Calculated properties

F/GaAs(110) with 11.8 F atoms nm⁻² adsorbed on the originally clean surface, 1.35 nm² surface cell
functional: r2SCAN+rVV10
remark: a rebuilt layer, which a real surface needn't reach; from a provisional projection
mean ICOHP of the intact Ga–As back bonds before modification, for surface Ga bonded to 1 F of the added atoms: -4.89 eV
post-modification mean ICOHP of surviving back bonds to As at surface Ga bonded to 1 added F: -5.08 eV